## NiHfTe [Cmcm]
r2SCAN+rVV10 results
main component V$_{zz}$ of the EFG tensor at Ni: 9.93 ×10²¹ V/m²
quadrupole asymmetry parameter for nickel: 0.50
Ni NQCC (absolute value): 38.9 MHz
highest-frequency Ni NQR line: 20.2 MHz
main component V$_{zz}$ of the EFG tensor at Hf: 12.8 ×10²¹ V/m²
quadrupole asymmetry parameter for hafnium: 0.90

## BaZn4Ga2 [Cmmm]
r²SCAN results
⟨q$_{Bader}$⟩(Ba): 1.18 e
⟨q$_{Bader}$⟩(Zn): -0.09 e
⟨q$_{Bader}$⟩(Ga): -0.41 e